Formula & Symmetry & System & Functional & Remark & Result \\
\hline
ZrF4(100) in the β phase & - & reaction Zr* + 4 F* + 2 HCOOH(g) → Zr vacancy + ZrF2(HCOO)2(g) + 2 HF(g) at a top Zr atom (originally bonded to 6 F), periodic surface cell, 1.54 nm² in area & HSE06-D3(BJ)//r2SCAN+rVV10 & r2SCAN+rVV10 missed its lab check on which materials etch & overall reaction energy per removed atom 3.53 eV \\
stack of two identically oriented WS2 monolayers gliding from the AbA BcB to the AbA CaC arrangement & - & under a normal load of 2 GPa, stacking sequence read from the bottom, uppercase = anion & r2SCAN+rVV10 & this method missed its lab check & shear soliton width (Frenkel-Kontorova model) 3.39 nm \\
amorphous In-Ga-Zn oxide (In:Ga:Zn = 1:4:1) & - & O atom (neighbours Ga at 1.83 Å (which has 4 O), Ga at 1.87 Å (4 O), Ga at 2.02 Å (6 O); 3.39 Å from the defect) at an O vacancy (charge +2; the missing O was bonded to 1 In and 2 Ga; nearest metals Ga at 2.6 Å, In at 2.7 Å, Ga at 3.1 Å, Ga at 3.3 Å and Zn at 3.4 Å) & LAK on r2SCAN geometries & such values missed their lab check; a learned potential made the glass; includes a lasting rearrangement of the glass; the sign means little, as η is near 1 & oxygen-17 quadrupolar coupling C_Q -3.19 MHz; EFG asymmetry parameter η 0.92 \\
gaseous RhI & - & name: rhodium monoiodide & binary-encounter-Bethe (BEB) theory on Hartree-Fock orbitals with an ωB97M-V threshold & not checked against measurements; its ionization threshold is unsure; Hartree-Fock's electronic state may differ from DFT's & total electron impact ionisation cross-section at 10 eV 1.06 Å²; total electron impact ionisation cross-section at 12 eV 2.50 Å²; total electron impact ionisation cross-section at 15 eV 4.63 Å²; total electron impact ionisation cross-section at 20 eV 7.36 Å²; total electron impact ionisation cross-section at 30 eV 10.3 Å²; total electron impact ionisation cross-section at 50 eV 11.9 Å² \\
3C-SiC & F-43m & Be on C's site, charge +4, Be relaxed off the site, like an interstitial beside a vacancy, no free-carrier scattering & r2SCAN + T-matrix and Boltzmann transport & this method missed its lab check on dopants that give free carriers; the defect's scattering is probably a little low; may not be converged in the phonon mesh & number density of defects degrading the 300 K lattice thermal conductivity by 10% 3.9e+18 per cm³; number density of defects degrading the 300 K lattice thermal conductivity by 50% 7.4e+19 per cm³ \\
the gas-phase dissociative ionization e⁻ + SbHBr → SbBr + H⁺ + 2 e⁻ & - & - & r2SCAN-D4//ωB97X-D3(BJ) & not checked against measurements & thermodynamic threshold energy at 0 K 16.08 eV \\
P segregant at the coincidence interface between Cu(111) and β-Si3N4(0001) & - & areal solute density 1/0.50 nm⁻², commensurate 9:1 surface cells, θ = 0°, ε(Si3N4) = -0.3%, -0.3% & RPBE & not checked against measurements; an idealized interface, with no sites tried inside the Si3N4 & solute segregation energy to the lowest-energy site from a substitutional site in bulk Cu (negative if bound) -0.45 eV \\
2nd TS of Si-N scission in SiCN wet etching (etchant H3PO4, water solvent, cluster model Si(CH3)2(NH2)-NHSiH3) & - & 3 further explicit waters, etchant at 1 mol/L, associative path; at this point: H transfer & ωB97M-V/SMD//B3LYP-D4 & - & Wiberg bond order (WBO) of the silicon–nitrogen bond to the leaving group 0.66; central Si atomic charge (IAO) 1.57 e; leaving N atom charge (IAO) -1.06 e \\